Q: What does PBEsol+U give for a Ru-for-Ta substitution in Ta2O5 (Cmmm) (1 in 8) (remark: doubtful: differences from other cells or methods may come from unequal k-meshes, smearings or other settings)?
A: The largest single-site spin moment (m_max) is 1.683 μ_B.

Task: estimate the SOGGA result for a (010)-oriented FeTa2O6 surface (C2/m) (7.5 Å film).
Answer: largest single-site spin moment (m_max) 3.601 μ_B

Task: estimate the DFT-PBEsol result for Ag2MnCl5 (P1).
Answer: largest single-site spin moment (m_max) 3.476 μ_B

Q: What does r²SCAN+rVV10 give for a sheet of Mn2SnS6 (C2/m) (1 layer)?
A: The largest single-site spin moment (m_max) is 3.151 μ_B.

Task: estimate the DFT (LDA) result for a Nb-for-Al substitution in AlN (1 in 24) (remark: doubtful: differences from other cells or methods may come from unequal k-meshes, smearings or other settings).
Answer: largest single-site spin moment (m_max) 1.313 μ_B

Q: What does HLE16 give for a (10-11)-oriented CoSb2O6 surface (P-31m) (9.4 Å film) (remark: not the ground state)?
A: The largest single-site spin moment (m_max) is 2.655 μ_B.

Task: estimate the DFT (r2SCAN) result for a (110)-oriented Co2GaGe surface (Fm-3m) (4.0 Å film) (remark: doubtful).
Answer: largest single-site spin moment (m_max) 1.262 μ_B

Q: What does r²SCAN+rVV10 give for NaZr2VF11 (C2/m)?
A: The largest single-site spin moment (m_max) is 2.425 μ_B.

Q: What does r²SCAN+SOC give for the (110) surface of K2VBr6 (C2/m) (11.7 Å film)?
A: The largest single-site spin moment (m_max) is 1.097 μ_B and the maximum absolute site-resolved orbital moment m_orb is 0.016 μ_B.

Task: estimate the DFT (LDA) result for CsOsF6 (R-3m).
Answer: largest single-site spin moment (m_max) 1.927 μ_B

Task: estimate the DFT (r2SCAN) result for a (10-11)-oriented ilmenite-type NaMnCl3 surface (16.2 Å film) (remark: doubtful: the result may have an error that comes from the set-up or the analysis).
Answer: largest single-site spin moment (m_max) 4.564 μ_B

Task: estimate the DFT (r2SCAN) result for a Fe-for-Cr substitution in CrAl (Fd-3m) (1 in 16) (remark: doubtful).
Answer: largest single-site spin moment (m_max) 3.100 μ_B